Calculated properties

gaseous SiF2(OSiH3), name: difluoro(siloxo)silicon
functional: ωB97M-V//ωB97X-D3(BJ)
contribution of silicon 3s atomic orbitals to the molecular orbital holding the excess electron in the relaxed anion: 40 %
contribution of silicon 3p atomic orbitals to the molecular orbital holding the excess electron in the relaxed anion: 38 %
contribution of fluorine 2p atomic orbitals to the molecular orbital holding the excess electron in the relaxed anion: 13 %
contribution of oxygen 2p atomic orbitals to the molecular orbital holding the excess electron in the relaxed anion: 4 %
root-mean-square (RMS) radius of the orbital occupied by the extra electron in the geometry-optimized anion: 1.6 Å

gaseous SiCl2(OH), name: dichloro(hydroxo)silicon
functional: ωB97M-V//ωB97X-D3(BJ)
contribution of silicon 3s atomic orbitals to the molecular orbital holding the excess electron in the relaxed anion: 33 %
contribution of silicon 3p atomic orbitals to the molecular orbital holding the excess electron in the relaxed anion: 32 %
contribution of chlorine 3p atomic orbitals to the molecular orbital holding the excess electron in the relaxed anion: 27 %
root-mean-square (RMS) radius of the orbital occupied by the extra electron in the geometry-optimized anion: 1.9 Å

gaseous SiFClBr, name: bromochlorofluorosilyl radical
functional: ωB97M-V//ωB97X-D3(BJ)
contribution of silicon 3s atomic orbitals to the molecular orbital holding the excess electron in the relaxed anion: 33 %
contribution of silicon 3p atomic orbitals to the molecular orbital holding the excess electron in the relaxed anion: 27 %
contribution of bromine 4p atomic orbitals to the molecular orbital holding the excess electron in the relaxed anion: 20 %
contribution of chlorine 3p atomic orbitals to the molecular orbital holding the excess electron in the relaxed anion: 12 %
contribution of fluorine 2p atomic orbitals to the molecular orbital holding the excess electron in the relaxed anion: 5 %
root-mean-square (RMS) radius of the orbital occupied by the extra electron in the geometry-optimized anion: 2.0 Å

gaseous SiFBr2I, name: dibromofluoroiodosilane
functional: ωB97M-V//ωB97X-D3(BJ)
contribution of silicon 3s atomic orbitals to the molecular orbital holding the excess electron in the relaxed anion: 28 %
contribution of iodine 5p atomic orbitals to the molecular orbital holding the excess electron in the relaxed anion: 26 %
contribution of bromine 4p atomic orbitals to the molecular orbital holding the excess electron in the relaxed anion: 24 %
contribution of silicon 3p atomic orbitals to the molecular orbital holding the excess electron in the relaxed anion: 15 %
root-mean-square (RMS) radius of the orbital occupied by the extra electron in the geometry-optimized anion: 2.5 Å

gaseous SiOCl(OH), name: chloro(hydroxo)oxosilicon
functional: ωB97M-V//ωB97X-D3(BJ)
contribution of silicon 3s atomic orbitals to the molecular orbital holding the excess electron in the relaxed anion: 28 %
contribution of silicon 3p atomic orbitals to the molecular orbital holding the excess electron in the relaxed anion: 25 %
contribution of oxygen 2p atomic orbitals to the molecular orbital holding the excess electron in the relaxed anion: 23 %
contribution of chlorine 3p atomic orbitals to the molecular orbital holding the excess electron in the relaxed anion: 11 %
weight of the relaxed anion's excess-electron orbital outside the span of the occupied free-atom shells: 10 %
root-mean-square (RMS) radius of the orbital occupied by the extra electron in the geometry-optimized anion: 1.9 Å